{"formula": "cubic GaAs", "case": "arsenic on the gallium site next to a gallium-site vacancy, charge -2, spin 1/2, about Cs symmetry, nucleus: As with 3 Ga at 2.46 Å and 1 As at 2.58 Å, with the most spin", "xc": "HSE06", "remark": "the isotropic part lacks core polarization; in a test radical the isotropic part was over 25% off the all-electron value", "⁷⁵As hyperfine principal component A1 (ordered by increasing magnitude) [MHz]": 223, "⁷⁵As principal hyperfine coupling constant of intermediate magnitude [MHz]": 225, "⁷⁵As A-tensor principal value A3 (ordered by increasing magnitude) [MHz]": 405}